Calculated properties

compound & symmetry & case & method & remark & result & experiment \\
\hline
tetragonal PtS & - & +3% isotropic strain within the (100) plane & r²SCAN & - & energy relative to the unstrained cell 30.70 meV/atom; mean in-plane stress, positive in tension 8.452 GPa & - \\
MoPtS$_{4}$ & - & atomically thin sheet & LDA & - & calculated band gap 0.00 eV & - \\
ordered Pt$_{2}$Ge$_{0.25}$Si$_{0.75}$ & P2/m, no. 10 & - & GGA-PBE & - & volume 16.1 Å³ per atom & - \\
Ga8P3As2Sb3 & Pm & - & LDA & - & formation energy -0.23 eV per atom & - \\
D022 NbPd$_{3}$ & - & - & GGA-PBE & - & density 10.98 g/cm³; mean distance to the nearest neighbour 2.779 Å; lattice constant a 3.930 Å; lattice constant c 8.068 Å; mean distance from the Nb site to its 12 nearest neighbours 2.804 Å & a = 3.895, c = 7.913 Å (D022) \\
Cs$_{2}$Pb$_{2}$Cl$_{3}$I$_{3}$ & Pmmm, no. 47 & - & PBE+D3(BJ) & doubtful: it includes the strain energy of another functional's geometry & formation energy -1.43 eV per atom & - \\
Al$_{2}$Se$_{3}$ & P6$_{1}$, no. 169 & at 2 gigapascals & HSE06@PBE & - & calculated smallest direct gap 3.385 eV & Al2Se3 (wurtzite, P63mc) at ambient pressure: band gap = 3.1 eV (298 K) \\
ordered Rb$_{0.5}$K$_{0.5}$Au & Fm$\bar{3}$m, no. 225 & at 2 gigapascals & HSEsol & - & calculated band gap 0.00 eV & - \\
Na$_{4}$CTe$_{6}$O & P$\bar{6}$2m, no. 189 & - & GGA-PBE & - & calculated band gap 0.00 eV & - \\
ordered Sc$_{0.5}$Al$_{0.5}$N & P3m1, no. 156 & - & GGA-PBE & - & static dielectric constant 11.9 & - \\
SiGe & P3m1 & at 4 GPa & mBJ & - & calculated smallest direct gap 1.075 eV & - \\
ordered Ge$_{0.25}$Si$_{0.75}$ & P3m1, no. 156 & +2.4% isotropic strain within the (0001) plane & GGA-PBE & - & lowest optical phonon at the zone centre (negative if imaginary) 86.64 cm⁻¹ & - \\